First-principles data

formula; space group; theory; result
Sr2Zn4InGe3; P-4m2; r²SCAN; "states at the Fermi level per eV per atom of its element (Sr 4d) 0.20; states at the Fermi level per eV per atom of its element (Zn 3d) 0.010; states at the Fermi level per eV per atom of its element (In 5s) 0.079; states at the Fermi level per eV per atom of its element (In 5p) 0.29; states at the Fermi level per eV per atom of its element (Ge 4s) 0.027; states at the Fermi level per eV per atom of its element (Ge 4p) 0.28"
Cr5Se8; C2/m; r²SCAN; "states at the Fermi level per eV per atom of its element (Cr 3d) 0.14; states at the Fermi level per eV per atom of its element (Se 4p) 0.22"
Sc2Co2Sn; Immm, No. 71; r²SCAN; "states at the Fermi level per eV per atom of its element (Sc 3d) 0.38; states at the Fermi level per eV per atom of its element (Co 3d) 0.46; states at the Fermi level per eV per atom of its element (Sn 5s) 0.016; states at the Fermi level per eV per atom of its element (Sn 5p) 0.28"
Ca4GeP; P4/mmm; r²SCAN; "states at the Fermi level per eV per atom of its element (Ca 3d) 0.51; states at the Fermi level per eV per atom of its element (Ge 4s) 0.009; states at the Fermi level per eV per atom of its element (Ge 4p) 0.070; states at the Fermi level per eV per atom of its element (P 3p) 0.032"
MnCo6Al5; Cmmm, No. 65; r²SCAN; "states at the Fermi level per eV per atom of its element (Mn 3d) 0.45; states at the Fermi level per eV per atom of its element (Co 3d) 0.48; states at the Fermi level per eV per atom of its element (Al 3p) 0.13"
LaYCuGa; F-43m, No. 216; r²SCAN; "states at the Fermi level per eV per atom of its element (La 5d) 1.03; states at the Fermi level per eV per atom of its element (La 4f) 0.073; states at the Fermi level per eV per atom of its element (Y 4d) 1.03; states at the Fermi level per eV per atom of its element (Cu 3d) 0.17; states at the Fermi level per eV per atom of its element (Ga 4s) 0.022; states at the Fermi level per eV per atom of its element (Ga 4p) 0.19"
HfPt2Au; Pmmn, No. 59; r²SCAN; "states at the Fermi level per eV per atom of its element (Hf 5d) 0.54; states at the Fermi level per eV per atom of its element (Pt 5d) 0.17; states at the Fermi level per eV per atom of its element (Au 5d) 0.091"
PdBi3; Im-3, No. 204; r²SCAN+rVV10; "states at the Fermi level per eV per atom of its element (Pd 4d) 0.31; states at the Fermi level per eV per atom of its element (Bi 6s) 0.078; states at the Fermi level per eV per atom of its element (Bi 6p) 0.46"
MgPd2Zn2; P4/mbm, No. 127; r²SCAN; "states at the Fermi level per eV per atom of its element (Pd 4d) 0.18; states at the Fermi level per eV per atom of its element (Zn 3d) 0.006"
Sc4ZrCu; P4/mmm, No. 123; r²SCAN; "states at the Fermi level per eV per atom of its element (Sc 3d) 1.22; states at the Fermi level per eV per atom of its element (Zr 4d) 1.10; states at the Fermi level per eV per atom of its element (Cu 3d) 0.14"
AuZn2; Cmcm; r²SCAN; "states at the Fermi level per eV per atom of its element (Au 5d) 0.049; states at the Fermi level per eV per atom of its element (Zn 3d) 0.005"
TiTa3In2C2; P3m1, No. 156; r²SCAN; "states at the Fermi level per eV per atom of its element (Ti 3d) 0.64; states at the Fermi level per eV per atom of its element (Ta 5d) 0.61; states at the Fermi level per eV per atom of its element (In 5s) 0.007; states at the Fermi level per eV per atom of its element (In 5p) 0.13; states at the Fermi level per eV per atom of its element (C 2p) 0.056"
Ca2MgAu6; P-3m1; r²SCAN; "states at the Fermi level per eV per atom of its element (Ca 3d) 0.30; states at the Fermi level per eV per atom of its element (Au 5d) 0.075"
Ag7InF12; R-3, No. 148; r²SCAN; "states at the Fermi level per eV per atom of its element (Ag 4d) 0.72; states at the Fermi level per eV per atom of its element (In 5s) 0.003; states at the Fermi level per eV per atom of its element (In 5p) 0.009; states at the Fermi level per eV per atom of its element (F 2p) 0.20"
BaInGe2; Pnma, No. 62; r²SCAN; "states at the Fermi level per eV per atom of its element (Ba 5d) 0.45; states at the Fermi level per eV per atom of its element (In 5s) 0.082; states at the Fermi level per eV per atom of its element (In 5p) 0.25; states at the Fermi level per eV per atom of its element (Ge 4s) 0.023; states at the Fermi level per eV per atom of its element (Ge 4p) 0.39"
Y2CuAu3Ga4; P-4m2, No. 115; r²SCAN; "states at the Fermi level per eV per atom of its element (Y 4d) 0.79; states at the Fermi level per eV per atom of its element (Cu 3d) 0.14; states at the Fermi level per eV per atom of its element (Au 5d) 0.10; states at the Fermi level per eV per atom of its element (Ga 4s) 0.042; states at the Fermi level per eV per atom of its element (Ga 4p) 0.40"
Ti2Cu; Cmcm; r²SCAN; "states at the Fermi level per eV per atom of its element (Ti 3d) 1.17; states at the Fermi level per eV per atom of its element (Cu 3d) 0.12"
PdAgZn2; Fm-3m, No. 225; r²SCAN; "states at the Fermi level per eV per atom of its element (Pd 4d) 0.19; states at the Fermi level per eV per atom of its element (Ag 4d) 0.045; states at the Fermi level per eV per atom of its element (Zn 3d) 0.006"
La2Pd4Ga3Al; P-4m2, No. 115; r²SCAN; "states at the Fermi level per eV per atom of its element (La 5d) 0.97; states at the Fermi level per eV per atom of its element (La 4f) 0.10; states at the Fermi level per eV per atom of its element (Pd 4d) 0.26; states at the Fermi level per eV per atom of its element (Ga 4s) 0.062; states at the Fermi level per eV per atom of its element (Ga 4p) 0.76; states at the Fermi level per eV per atom of its element (Al 3p) 0.66"
EuHAsO4; P2/c, No. 13; r²SCAN; "states at the Fermi level per eV per atom of its element (Eu 5d) 0.004; states at the Fermi level per eV per atom of its element (Eu 4f) 0.92; states at the Fermi level per eV per atom of its element (H 1s) 0.00; states at the Fermi level per eV per atom of its element (As 4s) 0.001; states at the Fermi level per eV per atom of its element (As 4p) 0.001; states at the Fermi level per eV per atom of its element (O 2p) 0.001"
TiVB; Cmcm, No. 63; r²SCAN; "states at the Fermi level per eV per atom of its element (Ti 3d) 0.88; states at the Fermi level per eV per atom of its element (V 3d) 1.04; states at the Fermi level per eV per atom of its element (B 2p) 0.12"
LaMgNiSn2; P4/nmm, No. 129; r²SCAN; "states at the Fermi level per eV per atom of its element (La 5d) 0.46; states at the Fermi level per eV per atom of its element (La 4f) 0.080; states at the Fermi level per eV per atom of its element (Ni 3d) 0.54; states at the Fermi level per eV per atom of its element (Sn 5s) 0.034; states at the Fermi level per eV per atom of its element (Sn 5p) 0.29"
Sc4CoNi3; P4/mmm; r²SCAN; "states at the Fermi level per eV per atom of its element (Sc 3d) 0.41; states at the Fermi level per eV per atom of its element (Co 3d) 0.21; states at the Fermi level per eV per atom of its element (Ni 3d) 0.36"
V6IrGa; Pm-3; r²SCAN; "states at the Fermi level per eV per atom of its element (V 3d) 1.05; states at the Fermi level per eV per atom of its element (Ir 5d) 0.25; states at the Fermi level per eV per atom of its element (Ga 4s) 0.024; states at the Fermi level per eV per atom of its element (Ga 4p) 0.12"